{"formula": "hydroxylated anatase TiO2(001) surface (4.7 terminal OH/nm²)", "case": "Zr atom (in C6H18N3Zr; bonded to 3 N, and to 3 O of the surface) of the adsorbed product of the step O-H* + Zr(NMe2)4 → O-Zr(NMe2)3* + HNMe2, coverage 0.78 per nm²", "xc": "HSE06 ΔSCF on r²SCAN+rVV10 geometries", "remark": "its lab check passed, but had no case like this; the real surface's full reconstruction is left out; its calibration, in a metal, may not carry over; the product may have lower forms; less sure for a transition metal in a compound", "EB(Zr 3d5/2) (adsorbate-free surface E_vac = 0, calibrated to one experimental line) [eV]": 186.69}
{"formula": "dried amorphous SiO2, with strained, exposed Si and 1.4 free OH per nm²", "case": "Zr atom (bonded to 3 N and 5 C, and to O of the surface) of intact adsorbed ZrCp(NMe2)3, coverage 0.69 per nm²", "xc": "PBEsol ΔSCF on r²SCAN+rVV10 geometries", "remark": "its lab check passed, but had no case like this; one small patch, and a learned potential made the glass; the surface is metastable, as it has a lower form; partly dissociated, with a bond stretched by over 18%; its calibration, in a metal, may not carry over; at best metastable, as a reacted form is lower; less sure for a transition metal in a compound", "EB(Zr 3d5/2) (adsorbate-free surface E_vac = 0, calibrated to one experimental line) [eV]": 187.19}
{"formula": "fully NH-covered TiN(111), with NH on the N sites that continue the bulk lattice", "case": "Zr atom (in C6H18N3Zr; bonded to 3 N, and to 3 N of the surface) of the adsorbed product of the step N-H* + Zr(NMe2)4 → N-Zr(NMe2)3* + HNMe2, coverage 1.08 per nm²", "xc": "r²SCAN ΔSCF on r²SCAN+rVV10 geometries", "remark": "its lab check passed, but had no case like this; an idealized termination; its calibration, in a metal, may not carry over; the product may have lower forms; less sure for a transition metal in a compound", "binding energy of the Zr 3d5/2 photoemission line (zero at the Fermi level, calibrated using one measured line) [eV]": 180.68}